First-principles data

Crystal  System  Functional  Remark  XPS chemical shift of Hf 4f7/2 from the substrate component [eV]  Hf 4f7/2 initial-state shift vs. the substrate line [eV]  Hf 4f7/2 XPS shift due to final-state effects, measured from the substrate's own peak [eV]
hydroxylated (001) surface of monoclinic HfO$_{2}$ with 7.6 bridging OH groups per nm²  Hf atom (bonded to 4 Cl, and to 3 O of the surface) of intact adsorbed HfCl4, 0.95 nm⁻² coverage  r2SCAN ΔSCF on r2SCAN+rVV10 geometries  its lab check passed, but had no case like this; partly dissociated, with a bond stretched by over 18%; less sure for a transition metal in a compound  0.58  0.49  0.09